DFT results

Task: estimate the RPBE//r2SCAN+rVV10 result for the reaction Hf(acnac)* + 3 Cl* → Hf vacancy + HfCl3(acnac)(g) (acnac = 4-iminopent-2-en-2-olate) at a top Hf atom (originally bonded to 4 O and 3 Cl) on chlorinated monoclinic HfO2(-111) surface at a Cl coverage of 9.2 nm⁻² (1.31 nm² cell) (remark: not checked against measurements; includes the strain of a crowded layer; may include a rearrangement of the surface).
Answer: energy required for desorption of the etch product -0.35 eV

Q: What does ωB97M-V//r2SCAN+rVV10 give for the reaction In(acnac)* + 2 F* → In vacancy + InF2(acnac)(g) (acnac = 4-iminopent-2-en-2-olate) at a top In atom (originally bonded to 6 F) on InF3(01-12) (1.17 nm² cell) (remark: not checked against measurements)?
A: The energy required for desorption of the etch product is 4.41 eV.

Task: estimate the RPBE//r2SCAN+rVV10 result for the reaction Ni(THF)2* + 2 Cl* → NiCl2(THF)2(g) at the added Ni atom (originally bonded to 4 Cl) on NiCl2(10-14) surface with one added formula unit of NiCl2 (1.44 nm² cell) (remark: not checked against measurements).
Answer: energy required for desorption of the etch product 0.29 eV

Task: estimate the ωB97M-V//r2SCAN+rVV10 result for the reaction Ga(dmae)* + 2 F* → Ga vacancy + GaF2(dmae)(g) (dmae = 2-dimethylaminoethoxide) at a top Ga atom (originally bonded to 5 F) on GaF3(01-12) at its fivefold site (2.01 nm² cell) (remark: not checked against measurements).
Answer: energy required for desorption of the etch product 5.06 eV

Q: What does ωB97M-V//r2SCAN+rVV10 give for the reaction Zr(CH3CN)2* + 4 F* → ZrF4(CH3CN)2(g) at the added Zr atom (originally bonded to 6 F) on β-ZrF4(100) decorated with a single ZrF4 unit (1.54 nm² cell) (remark: not checked against measurements)?
A: The energy required for desorption of the etch product is 3.49 eV.

Q: What does ωB97M-V//r2SCAN+rVV10 give for the reaction ZrI* + 3 F* → Zr vacancy + ZrF3I(g) at a top Zr atom (originally bonded to 6 F; already out on the surface, 6.4 Å from its lattice site) on surface-fluorinated monoclinic ZrO2(-111) (F coverage: 18.0 atoms/nm²) (in a rebuilt form of the surface, 1.33 nm² cell) (remark: not checked against measurements; the surface has many rebuilt forms, and lower ones may exist; the surface is metastable, as it has a lower form)?
A: The energy required for desorption of the etch product is 2.53 eV.

Task: estimate the HSE06-D3(BJ)//r2SCAN+rVV10 result for the reaction Mn(SCH3)* + Cl* → Mn vacancy + MnCl(SCH3)(g) at a top Mn atom (originally bonded to 5 Cl) on MnCl2(10-14) (1.58 nm² cell) (remark: not checked against measurements).
Answer: energy required for desorption of the etch product 3.45 eV

Task: estimate the rev-vdW-DF2//r2SCAN+rVV10 result for the reaction Al(DME)* + 3 F* → Al vacancy + AlF3(DME)(g) (DME = 1,2-dimethoxyethane) at a top Al atom (originally bonded to 6 F) on 6-coordinate surface site on α-AlF3(01-12) (1.92 nm² cell) (remark: not checked against measurements).
Answer: energy required for desorption of the etch product 5.61 eV

Task: estimate the RPBE//r2SCAN+rVV10 result for the reaction Zr(CH3COO)3* + F* → Zr vacancy + ZrF(CH3COO)3(g) at a top Zr atom (originally bonded to 6 F) on β-ZrF4 (100) surface (1.54 nm² cell) (remark: not checked against measurements).
Answer: energy required for desorption of the etch product 0.52 eV

Q: What does RPBE//r2SCAN+rVV10 give for the reaction Cr(CH3)* + 2 F* → Cr vacancy + CrF2(CH3)(g) at a top Cr atom (originally bonded to 5 F) on CrF3(01-12) at its fivefold site (1.27 nm² cell) (remark: not checked against measurements; includes a rearrangement of the surface; its electronic state is in doubt)?
A: The energy required for desorption of the etch product is 2.62 eV.

Q: What does HSE06-D3(BJ)//r2SCAN+rVV10 give for the reaction Sn(acnac)2* + 2 F* → Sn vacancy + SnF2(acnac)2(g) (acnac = 4-iminopent-2-en-2-olate) at a top Sn atom (originally bonded to 5 O and 1 F) on SnO2(110) (rutile, fluorinated, F coverage 9.3 nm⁻²) (1.29 nm² cell) (remark: not checked against measurements; a state may be metastable; crowded by its periodic images; sensitive to the slab's thickness)?
A: The energy required for desorption of the etch product is 3.90 eV.

Task: estimate the rev-vdW-DF2//r2SCAN+rVV10 result for the reaction ScI3* → Sc vacancy + ScI3(g) at a top Sc atom (originally bonded to 6 F) on ScF3(100) (6-fold coordinated site) (1.62 nm² cell) (remark: not checked against measurements; a state may be metastable; includes a rearrangement of the surface; the vacancy's form may be peculiar to r2SCAN+rVV10).
Answer: energy required for desorption of the etch product 3.64 eV

Q: What does rev-vdW-DF2//r2SCAN+rVV10 give for the reaction Cd(NMe2)2* → Cd vacancy + Cd(NMe2)2(g) at a top Cd atom (originally bonded to 7 F) on CdF2(111) (1.50 nm² cell) (remark: not checked against measurements; a state may be metastable)?
A: The energy required for desorption of the etch product is 3.10 eV.

Task: estimate the RPBE//r2SCAN+rVV10 result for the reaction Cu(hfac)* → Cu vacancy + Cu(hfac)(g) at a top Cu atom (originally bonded to 3 Br) on CuBr(110) (1.78 nm² cell) (remark: not checked against measurements; a state may be metastable; the whole slab distorted, so it may not be the real surface).
Answer: energy required for desorption of the etch product 0.15 eV

Task: estimate the r2SCAN+rVV10 result for the reaction Ba(HCOO)2* → Ba vacancy + Ba(HCOO)2(g) at a top Ba atom (originally bonded to 7 F) on BaF2(111) (1.48 nm² cell) (remark: not checked against measurements).
Answer: energy required for desorption of the etch product 5.25 eV

Task: estimate the RPBE//r2SCAN+rVV10 result for the reaction LaCl3(py)2* + 3 H* (on O) → La vacancy holding 3 H + LaCl3(py)2(g) (py = pyridine) at a top La atom (originally bonded to 6 O) on hexagonal La2O3(0001) with no adsorbed species (1.20 nm² cell) (remark: not checked against measurements; a state may be metastable).
Answer: energy required for desorption of the etch product -0.13 eV

Q: What does r2SCAN+rVV10 give for the reaction NiBr2* → Ni vacancy + NiBr2(g) at a top Ni atom (originally bonded to 5 F) on NiF2(110) (1.20 nm² cell) (remark: not checked against measurements)?
A: The energy required for desorption of the etch product is 4.70 eV.

Task: estimate the RPBE//r2SCAN+rVV10 result for the reaction CuCl(TMEDA)* + H* (on O) → Cu vacancy holding 1 H + CuCl(TMEDA)(g) (TMEDA = tetramethylethylenediamine) at a top Cu atom (originally bonded to 1 O) on bare Cu2O(111) (1.24 nm² cell) (remark: not checked against measurements; another spin state is close in energy; its electronic state is in doubt).
Answer: energy required for desorption of the etch product 1.06 eV

Task: estimate the RPBE//r2SCAN+rVV10 result for the reaction La(CH3COO)3* → La vacancy + La(CH3COO)3(g) at a top La atom (originally bonded to 8 Cl) on LaCl3(10-10) (1.96 nm² cell) (remark: not checked against measurements).
Answer: energy required for desorption of the etch product 1.61 eV

Task: estimate the ωB97M-V//r2SCAN+rVV10 result for the reaction Co(N2H4)2* + 2 Cl* → CoCl2(N2H4)2(g) at the added Co atom (originally bonded to 4 Cl) on CoCl2(10-14) surface with one added formula unit of CoCl2 (1.49 nm² cell) (remark: not checked against measurements; another spin state is close in energy).
Answer: energy required for desorption of the etch product 2.65 eV

Task: estimate the HSE06-D3(BJ)//r2SCAN+rVV10 result for the reaction Al(OiPr)3* → Al vacancy + Al(OiPr)3(g) at a top Al atom (originally bonded to 3 F and 3 O) on fluorinated α-Al2O3(0001), with 10.2 F per nm² (in a rebuilt form of the surface, 1.37 nm² cell) (remark: not checked against measurements; the surface has many rebuilt forms, and lower ones may exist).
Answer: energy required for desorption of the etch product 7.29 eV